We ran GFN1-xTB (tight binding) on Ag₇Ge in #225 and found that its incompressibility is 108 GPa. When ordered Y₂In₀.₅Ga₀.₅N in #187 is calculated with PET-OMat-S (machine-learned potential), the incompressibility is 83 GPa. We ran HSE12s on LaLuNi₄Ga₂ in #187 and found that its incompressibility is 97 GPa. When Nb3Mn8Zn in P3m1 is calculated with PET-OMat-S (machine-learned potential), the incompressibility is 190 GPa. When AgInTe2 in I-42d is calculated with PET-OMat-S (machine-learned potential), the incompressibility is 36 GPa. Experimentally, it has a bulk modulus of 29.6 GPa (chalcopyrite). When CoAgAl in P3m1 is calculated with PET-OMat-S (machine-learned potential), the incompressibility is 111 GPa. When ScS₄ in #124 is calculated with r²SCAN, the incompressibility is 53 GPa. When BaAl₂Zr₂O₈ in #147 is calculated with r²SCAN, the incompressibility is 72 GPa. We ran MACE-MPA-0 (machine-learned potential) on Sc3Au4 in I4/mmm (on the lattice of Sc3Cu4) and found that its incompressibility is 238 GPa. We ran PET-OMat-S (machine-learned potential) on Ni₂AgCu₅ in #12 and found that its incompressibility is 148 GPa. We ran SevenNet-l3i5 (machine-learned potential) on Ba₂Pb₂Sb₂O in #139 and found that its incompressibility is 37 GPa. When C18H15IF3NO in P1 is calculated with rVV10 (remark: doubtful: the cell isn't fully relaxed), the incompressibility is 14 GPa. We ran PET-OMat-S (machine-learned potential) on TaNbCr2Mo2 in Imm2 and found that its incompressibility is 221 GPa. When NiLi₈ in #139 is calculated with PET-OMat-S (machine-learned potential), the incompressibility is 19 GPa. We ran MACE-MPA-0+D3(BJ) (machine-learned potential) on NaSeO₄ in #2 and found that its incompressibility is 34 GPa. We ran GGA-PBEsol on Mg4PdPt2 in R-3m and found that its incompressibility is 95 GPa.